First-principles data

Crystal & Space group & measured & Theory & Remark & Total magnetic moment per atom [μ_B/atom] \\
\hline
Fe5 Ge3 O12 & P1, #1 & - & r²SCAN+U & the magnetic order is undecided & 0.00 \\
F13 Ti3 Tl4 & P1, #1 & - & r²SCAN+U & - & 0.15 \\
K2MnAs & P4/nmm & - & r2SCAN & - & 0.00 \\
Co1 Ge1 Li2 O4 & Pmn21, #31 & - & r2SCAN & - & 0.00 \\
Gd1 Ni1 & Pm-3m, #221 & Gd1 Ni1 (Cmcm): saturation moment per atom 3.7 μB (bulk magnetization) & r2SCAN & the magnetic order is undecided & 0.00 \\
Mo6 Pa1 S8 & R-3, #148 & - & r2SCAN & the magnetic order is undecided & 0.07 \\
Ga2 La1 Mg2 & I4/mmm, #139 & - & r2SCAN & - & 0.00 \\
O4 Pa1 Y1 & I41/amd, #141 & - & r2SCAN & - & 0.00 \\
ordered K2OsTa0.5Nb0.5O6 & I41/amd, #141 & - & r²SCAN+rVV10 & - & 0.00 \\
ThCr2Si2-type LuIr2Si2 & I4/mmm, #139 & - & r2SCAN & - & 0.00 \\
Li1 Na1 O4 W1 & R-3, #148 & - & HSE06 & - & 0.00 \\
Cu3 K2 P2 & R-3m, #166 & - & r2SCAN & - & 0.00 \\